First-principles data

Ga4CoV6 (P4/mmm, no. 123) by DFT (r2SCAN) -> current spin polarization P (majority minus minority) 0.0 %